Simulation summary

Cs2MoBr5 (P4/mmm) was studied in HSE06 (remark: not the ground state), where its crystal density equals 3.849 g/cm3, its mean NN distance equals 2.909 Å, its lattice constant a equals 7.906 Å, its lattice parameter c equals 5.254 Å and its average distance from the Br site to the atoms in its nearest-neighbour shell equals 2.604 Å.

Na₂LiInI₄ (I4/mmm) was studied in PBEsol, where its formation energy from the elements equals -1.17 eV/atom.

Within PBEsol, Al₄TiSnO₁₀ (Amm2) is found to have a formation energy from the elements of -2.79 eV/atom.

YZn₂Al₂ (Fmmm) was studied in r2SCAN+rVV10, where its V/N equals 18.0 A^3/atom.

R-diniobium pentoxide (under uniaxial strain of -2% in the [001] direction) was studied in HISS, where its calculated Eg^dir equals 5.224 eV, its energy difference ΔE with respect to the unstrained lattice equals 4.729 meV atom⁻¹ and its uniaxial tensile stress (negative in compression) equals -5.936 GPa. When unstrained Nb2O5 (orthorhombic, Pbam) is measured, the band gap is 3.5 eV.

Within PBEsol, MgIr₂ (Fd3̄m) (remark: without LO-TO splitting) is found to have a top zone-centre optical mode of 277 cm^-1.

Within r2SCAN+SOC, LaAuGa₂ (R3̄m) ((0001) in-plane biaxial strain of +3%) is found to have a density of states within about 0.2 eV of the Fermi energy of 0.403 states/eV per atom, an average Fermi velocity of 5.849 10⁵ m/s, an energy difference ΔE with respect to the unstrained lattice of 19.50 meV atom⁻¹ and an average of the two in-plane principal stresses (tension taken as positive) of 4.680 GPa.

Sr₃SbBr₃ (Pm3̄m) was studied in r2SCAN, where its hole effective mass (harmonic mean over directions) equals 0.368 m₀.

Within r2SCAN, ordered Mg₀.₅Cd₀.₅Te (P4̄m2) is found to have a calculated VBM–CBM gap of 2.00 eV.

ZnV₄GaC₂ (P6̄m2) (constrained to the MgV₄GaC₂ lattice) was studied in r2SCAN, where its phonon resistivity ρph perpendicular to c at T = 300 K equals 41.33 μΩ·cm, its phonon-limited electrical resistivity ρc at 300 K equals 119.0 μΩ·cm, its electron-phonon coupling strength λ equals 0.442 and its electron mean free path (EMFP) at 300 K equals 4.140 nm.

Within HSE06, Mg2CdZnTe4 (P-4m2) (at 6 GPa) is found to have a calculated VBM–CBM gap of 2.81 eV.

Within PBEsol+SOC, ErFe₂Si₂ (I4/mmm) (under biaxial strain of +2% in the (001) plane, other dimensions fixed) (remark: doubtful) is found to have a density of states within about 0.2 eV of the Fermi energy of 2.590 states/eV per atom.

Within HISS, Hf3IrAl3Si2 (P-62m) is found to have a density of states within about 0.2 eV of the Fermi energy of 0.400 states/eV per atom.

SrZnAsF (P4/nmm) was studied in PBEsol (remark: doubtful), where its lattice parameter c equals 9.026 Å.

CaMgAsCl (R3̄m) was studied in PET-OMAD-S+D3(BJ) (machine-learned potential) (remark: doubtful: it relaxed to a cell whose proportions differ from the given one's by over 8%), where its V/N equals 22.7 A^3/atom.

Within PET-MAD-S 1.6+D3(BJ) (machine-learned potential), InSiS₃ (P3̄1m) is found to have a lowest zone-centre optic mode frequency (negative when imaginary) of 59.70 cm^-1.